First-principles data

crystal; space group; functional; result
hexagonal MnTcAs; P-62m; r2SCAN meta-GGA; "root-mean-square Fermi velocity 2.17 10⁵ m/s; excess of the majority spin's squared plasma frequency over the minority's 0.5 eV²"
Ni11P4; P1; r2SCAN meta-GGA; root-mean-square Fermi velocity 2.33 10⁵ m/s
YCuGe; P63/mmc; r2SCAN meta-GGA; root-mean-square Fermi velocity 3.89 10⁵ m/s
rhombohedral Zr4RaS8; R-3m; r2SCAN meta-GGA; "root-mean-square Fermi velocity 4.27 10⁵ m/s; ratio of the middle to the lowest plasma frequency 5.6"
hexagonal FeMnAs; P-62m; r2SCAN meta-GGA; "root-mean-square Fermi velocity 2.58 10⁵ m/s; excess of the majority spin's squared plasma frequency over the minority's 0.0 eV²"
tetragonal Pt2CaO4; P42/mmc; r2SCAN meta-GGA; root-mean-square Fermi velocity 2.52 10⁵ m/s
HfNiSi; Pnma; r2SCAN meta-GGA; root-mean-square Fermi velocity 2.59 10⁵ m/s
cubic TcNaO3; Pm-3m; r2SCAN meta-GGA; root-mean-square Fermi velocity 4.47 10⁵ m/s
orthorhombic Rh2TaB2; Imm2; r2SCAN meta-GGA; root-mean-square Fermi velocity 3.64 10⁵ m/s
trigonal NiFeSb2; P-3m1; r2SCAN meta-GGA; root-mean-square Fermi velocity 4.80 10⁵ m/s
triclinic Cu17Ni2CoZr14; P1; r2SCAN meta-GGA; root-mean-square Fermi velocity 1.18 10⁵ m/s
tetragonal Sn2Ni2La; P4/nmm; r2SCAN meta-GGA; root-mean-square Fermi velocity 4.83 10⁵ m/s
tetragonal NiTa4B; P4/mcc; r2SCAN meta-GGA; root-mean-square Fermi velocity 3.02 10⁵ m/s
monoclinic Rh2NbB2; Cc; r2SCAN meta-GGA; root-mean-square Fermi velocity 2.26 10⁵ m/s
orthorhombic NiYGe2; Immm; r2SCAN meta-GGA; "root-mean-square Fermi velocity 5.22 10⁵ m/s; ratio of the highest to the lowest plasma frequency 1.60"
KCd2As2; I4/mmm; r2SCAN meta-GGA; "root-mean-square Fermi velocity 4.18 10⁵ m/s; ratio of the middle to the lowest plasma frequency 1.0"
orthorhombic Cd5Rh2; Pbam; r2SCAN meta-GGA; "root-mean-square Fermi velocity 5.26 10⁵ m/s; ratio of the middle to the lowest plasma frequency 1.3"
1T-TaS2; -; r2SCAN meta-GGA; "root-mean-square Fermi velocity 5.93 10⁵ m/s; mean plasma frequency within the layers in r2SCAN 5.70 eV"
ε-HfH2; I4/mmm; r2SCAN meta-GGA; "root-mean-square Fermi velocity 6.01 10⁵ m/s; ratio of the middle to the lowest plasma frequency 1.0"
hexagonal AuYGe; P63mc; r2SCAN meta-GGA; root-mean-square Fermi velocity 2.83 10⁵ m/s
hexagonal MoTaB4; P6/mmm; r2SCAN meta-GGA; root-mean-square Fermi velocity 6.84 10⁵ m/s
tetragonal BiHfMg; I4/mmm; r2SCAN meta-GGA; "root-mean-square Fermi velocity 6.51 10⁵ m/s; ratio of the middle to the lowest plasma frequency 8.2"
tetragonal BeFe2Si; P4/mmm; r2SCAN meta-GGA; root-mean-square Fermi velocity 4.51 10⁵ m/s
hexagonal Hf5Si3; P63/mcm; r2SCAN meta-GGA; root-mean-square Fermi velocity 4.25 10⁵ m/s
cubic Al2AuLi; Fm-3m; r2SCAN meta-GGA; root-mean-square Fermi velocity 8.65 10⁵ m/s
cubic GaPd2Sc; Fm-3m; r2SCAN meta-GGA; root-mean-square Fermi velocity 6.86 10⁵ m/s
orthorhombic Al5Mn2Th; Immm; r2SCAN meta-GGA; "root-mean-square Fermi velocity 4.79 10⁵ m/s; excess of the majority spin's squared plasma frequency over the minority's 4.9 eV²"
L12 Rh3Ti; -; r2SCAN meta-GGA; root-mean-square Fermi velocity 4.92 10⁵ m/s
Y2Ru; Pnma; r2SCAN meta-GGA; root-mean-square Fermi velocity 2.68 10⁵ m/s
tetragonal ZnMn2H; I-4m2; r2SCAN meta-GGA; "root-mean-square Fermi velocity 6.03 10⁵ m/s; excess of the majority spin's squared plasma frequency over the minority's 11.8 eV²"
tetragonal Co3Ti; I4/mmm; r2SCAN meta-GGA; "root-mean-square Fermi velocity 3.48 10⁵ m/s; excess of the majority spin's squared plasma frequency over the minority's 0.4 eV²"
monoclinic Al2PaYC3; P2/m; r2SCAN meta-GGA; root-mean-square Fermi velocity 3.81 10⁵ m/s